First-principles data

compound & space group & case & theory & remark & result \\
\hline
Mo3Si & Pm-3n & W migration by the vacancy mechanism, on Mo's site, paired with a vacancy of Mo & r2SCAN & not checked against measurements; an upper bound; activation energies built on it missed their lab check & activation energy for migration in the [100] direction 3.29 eV; upper limit on the migration energy for diffusion in all three dimensions 3.53 eV; maximum saddle-point energy of the dopant-moving jumps, with the lowest dopant–vacancy pair as zero 1.62 eV \\
IrO2 & P42/mnm & Re migration by the interstitial mechanism & r2SCAN & not checked against measurements & activation energy for migration in the [001] direction 0.62 eV; migration barrier in all three dimensions 1.53 eV; transition-state solution energy of Re, highest saddle, vs. elemental bulk Re 4.74 eV; true interstitial energy above the ground-state configuration on a host lattice site 0.22 eV; E$_m$ for the direct interstitial mechanism, solute never residing on a host site 0.40 eV \\
WC & P-6m2 & Sc migration by the vacancy mechanism, on W's site, paired with a vacancy of W & optB86b-vdW on r2SCAN geometries & not checked against measurements; activation energies built on it missed their lab check & migration barrier within the (001) plane 3.86 eV; upper limit on the migration energy for diffusion in all three dimensions 3.95 eV; maximum saddle-point energy of the dopant-moving jumps, with the lowest dopant–vacancy pair as zero 1.48 eV \\
diffusion of the pair of substitutional B and a vacancy on Si sites along the (114)[1-10] symmetric tilt grain boundary in C11b MoSi2 & - & - & PBEsol & not checked against measurements & energy barrier to migration along [1$\bar{1}$0] 1.43 eV; energy barrier to migration along [22$\bar{1}$] 2.72 eV; lowest-direction migration energy relative to bulk 0.82 eV; migration barrier in the easiest direction minus the bulk's, plus the segregation energy -2.58 eV \\
hexagonal MoP (molybdenum phosphide) & P$\bar{6}$m2 & $\mathrm{Fe_{i}}$ migration & r2SCAN & not checked against measurements & activation energy for migration in the [001] direction 1.52 eV; migration barrier in all three dimensions 2.70 eV; transition-state solution energy of Fe, highest saddle, vs. elemental bulk Fe 5.10 eV \\
alpha-quartz germania & - & $\mathrm{F_{i}}$ migration, path: the lowest for long-range travel along one line, charge +1 & PBEsol & not checked against measurements & migration energy 0.82 eV \\
diffusion of the pair of substitutional Si and a vacancy on Al sites in bulk CsCl-type RhAl & - & - & RPBE & not checked against measurements & E$_m$ 2.07 eV \\
ZrC & Fm-3m & Ni migration by the vacancy mechanism, on Zr's site, paired with a vacancy of Zr & optB86b-vdW on r2SCAN geometries & not checked against measurements; a lower path may be missing; activation energies built on it missed their lab check & migration barrier in all three dimensions 4.42 eV; maximum saddle-point energy of the dopant-moving jumps, with the lowest dopant–vacancy pair as zero 3.43 eV \\
bcc tungsten & - & tungsten-vacancy-assisted migration of tungsten-site gold, path: the lowest for long-range travel & PBEsol & - & migration energy 1.84 eV \\
hexagonal MoC (molybdenum monocarbide) & P$\bar{6}$m2 & gold diffusion via vacancies, on the Mo sublattice, in a pair with one Mo vacancy & PBEsol on r2SCAN geometries & not checked against measurements; activation energies built on it missed their lab check & migration barrier within the (001) plane 3.69 eV; upper limit on the migration energy for diffusion in all three dimensions 4.11 eV; maximum saddle-point energy of the dopant-moving jumps, with the lowest dopant–vacancy pair as zero 3.10 eV \\
cubic Ni$_3$Si (trinickel silicide) & Pm$\bar{3}$m & $\mathrm{Ga_{i}}$ migration & PBEsol on r2SCAN geometries & not checked against measurements & migration barrier within the (010) plane 0.92 eV; migration barrier in all three dimensions 1.38 eV; transition-state solution energy of Ga, highest saddle, vs. elemental bulk Ga 4.39 eV \\
trigonal V$_2$N (divanadium nitride) & P$\bar{3}$1m & yttrium diffusion via vacancies, on the V sublattice, in a pair with one V vacancy & optB86b-vdW on r2SCAN geometries & not checked against measurements; activation energies built on it missed their lab check & activation energy for migration in the [001] direction 3.31 eV; upper limit on the migration energy for diffusion in all three dimensions 3.40 eV; maximum saddle-point energy of the dopant-moving jumps, with the lowest dopant–vacancy pair as zero 1.67 eV \\